Computed values

## rhombohedral RbInBr₂ [R3̄m, no. 166]
r2SCAN+rVV10 results
bulk modulus: 19 GPa